{"formula": "SrRhZn4", "sg": "Pmma", "xc": "DFT-r2SCAN", "unscreened free-electron (Drude) plasma energy [eV]": 3.88, "smallest eigenvalue of the unscreened plasma frequency tensor [eV]": 2.60, "lowest bulk plasmon energy [eV]": 11.21, "−Re(ε)/Im(ε) at a wavelength of 633 nm": 0.71, "percentage of solar radiation absorbed by an opaque slab [%]": 35, "visible light transmittance of a 10 nm film [%]": 35}